transition-state theory on rev-vdW-DF2//r2SCAN+rVV10 run on amorphous SiO2 with 4.1 OH per nm², carrying the product of O-H* + Mo(NtBu)2(NMe2)2 → O-Mo(NtBu)2(NMe2)* + HNMe2, reaction Mo(NtBu)2(NMe2)* + H2 → MoH(NtBu)2* + HNMe2, 1.45 nm² cell, gas at 10 Pa (remark: not checked against measurements; one patch of a glass that a learned potential made; the slab has a lower form) finished: common logarithm of the net per-site reaction rate in s⁻¹ at 150 °C, competition from other reactions ignored = -12.1, common logarithm of the net per-site reaction rate in s⁻¹ at 250 °C, competition from other reactions ignored = -9.3, common logarithm of the net per-site reaction rate in s⁻¹ at 350 °C, competition from other reactions ignored = -7.4, common logarithm of the net per-site reaction rate in s⁻¹ at 450 °C, competition from other reactions ignored = -6.0
transition-state theory on rev-vdW-DF2//r2SCAN+rVV10 run on pristine W(110), reaction SiH2I2 → SiH2I* + I* at a full inhibitor layer of aniline (bound by aniline → C6H6N* + ½ H2; 2.0 per nm²), in-plane cell area 1.48 nm², pressure of the gas 10 Pa (remark: not checked against measurements; an upper limit; with estimated vibrations) finished: common logarithm of the net per-site reaction rate in s⁻¹ at 250 °C, competition from other reactions ignored = 4.1, common logarithm of the net per-site reaction rate in s⁻¹ at 400 °C, competition from other reactions ignored = 4.1, common logarithm of the net per-site reaction rate in s⁻¹ at 550 °C, competition from other reactions ignored = 4.0
transition-state theory on optB88-vdW//r2SCAN+rVV10 run on amorphous Si3N4 with 4.3 NH2 and 4.3 NH per nm², reaction N-H* + SiMe2(NMe2)2 → N-SiMe2(NMe2)* + HNMe2 (SiMe2(NMe2)2 = bis(dimethylamino)dimethylsilane), 1.16 nm² cell, gas at 10 Pa (remark: r2SCAN+rVV10 missed its lab check on sticking probabilities; its edge-sharing tetrahedra may be unusually reactive; one patch of a glass that a learned potential made; the slab has a lower form) finished: common logarithm of the net per-site reaction rate in s⁻¹ at 150 °C, competition from other reactions ignored = -9.8, common logarithm of the net per-site reaction rate in s⁻¹ at 250 °C, competition from other reactions ignored = -8.5, common logarithm of the net per-site reaction rate in s⁻¹ at 350 °C, competition from other reactions ignored = -7.6, common logarithm of the net per-site reaction rate in s⁻¹ at 450 °C, competition from other reactions ignored = -6.9
transition-state theory on rev-vdW-DF2//r2SCAN+rVV10 run on pristine Ru(0001), reaction CoCp(CO)2 → C7H4CoO2* + H* (by C-H scission; CoCp(CO)2 = dicarbonyl(cyclopentadienyl)cobalt), in-plane cell area 1.01 nm², pressure of the gas 10 Pa (remark: this method missed its lab check on sticking probabilities; a lower path may exist; assumes that the H is carried off; with estimated vibrations) finished: common logarithm of the net per-site reaction rate in s⁻¹ at 150 °C, competition from other reactions ignored = 4.3, common logarithm of the net per-site reaction rate in s⁻¹ at 250 °C, competition from other reactions ignored = 4.2, common logarithm of the net per-site reaction rate in s⁻¹ at 350 °C, competition from other reactions ignored = 4.2, common logarithm of the net per-site reaction rate in s⁻¹ at 450 °C, competition from other reactions ignored = 4.2
transition-state theory on optB88-vdW//r2SCAN+rVV10 run on amorphous Al2O3 with 7.2×10¹⁴ OH/cm², reaction Mo(CO)6 → Mo(CO)5* + CO at a full inhibitor layer of bis(dimethylamino)dimethylsilane (bound by SiMe2(NMe2)2 + H* → SiC4H12N* + C2H7N; 1.8 per nm²), less one molecule per cell,, in-plane cell area 1.11 nm², pressure of the gas 10 Pa (remark: not checked against measurements; an unconfirmed saddle; one patch of a glass that a learned potential made; the slab has a lower form; with estimated vibrations) finished: common logarithm of the net per-site reaction rate in s⁻¹ at 150 °C, competition from other reactions ignored = -3.3, common logarithm of the net per-site reaction rate in s⁻¹ at 250 °C, competition from other reactions ignored = -2.8, common logarithm of the net per-site reaction rate in s⁻¹ at 350 °C, competition from other reactions ignored = -2.4
transition-state theory on optB88-vdW//r2SCAN+rVV10 run on amorphous HfO2 with 6.7×10¹⁴ OH/cm², reaction PH2(tBu) → C4H10P* + H* (by P-H scission, with the H going to the surface's O; PH2(tBu) = (tert-butyl)phosphine), in-plane cell area 1.19 nm², pressure of the gas 10 Pa (remark: r2SCAN+rVV10 missed its lab check on sticking probabilities; a by-product's leaving isn't counted; one patch of a glass that a learned potential made; other bonds change too; the product can fall back, so it assumes a further step that takes 1 s) finished: common logarithm of the net per-site reaction rate in s⁻¹ at 150 °C, competition from other reactions ignored = -13.4, common logarithm of the net per-site reaction rate in s⁻¹ at 250 °C, competition from other reactions ignored = -13.4, common logarithm of the net per-site reaction rate in s⁻¹ at 350 °C, competition from other reactions ignored = -13.5, common logarithm of the net per-site reaction rate in s⁻¹ at 450 °C, competition from other reactions ignored = -13.5
transition-state theory on r2SCAN+rVV10 run on pristine Cu(111), reaction Hf(NMe2)4 → C8H23HfN4* + H* (by C-H scission; Hf(NMe2)4 = tetrakis(dimethylamido)hafnium) at a full inhibitor layer of iodoethane (bound by EtI → C2H5* + I*; 2.7 per nm²), in-plane cell area 1.48 nm², pressure of the gas 10 Pa (remark: not checked against measurements; a product has no bond to the surface, and might desorb; assumes that the H is carried off; the inhibitors move aside, over an unknown barrier; with estimated vibrations) finished: common logarithm of the net per-site reaction rate in s⁻¹ at 150 °C, competition from other reactions ignored = -7.8, common logarithm of the net per-site reaction rate in s⁻¹ at 250 °C, competition from other reactions ignored = -7.4, common logarithm of the net per-site reaction rate in s⁻¹ at 350 °C, competition from other reactions ignored = -7.0
transition-state theory on rev-vdW-DF2//r2SCAN+rVV10 run on bare TiN(100) slab, reaction RuCp2 → C10H9Ru* + H* (by C-H scission, on the surface's metal atoms; RuCp2 = bis(cyclopentadienyl)ruthenium) at a full inhibitor layer of bis(dimethylamino)dimethylsilane (bound by SiMe2(NMe2)2 → SiC4H12N* + C2H6N*; 1.1 per nm²), in-plane cell area 1.78 nm², pressure of the gas 10 Pa (remark: not checked against measurements; assumes that the H is carried off; its electronic state is in doubt; with estimated vibrations) finished: common logarithm of the net per-site reaction rate in s⁻¹ at 150 °C, competition from other reactions ignored = -15.6, common logarithm of the net per-site reaction rate in s⁻¹ at 250 °C, competition from other reactions ignored = -12.5, common logarithm of the net per-site reaction rate in s⁻¹ at 350 °C, competition from other reactions ignored = -10.4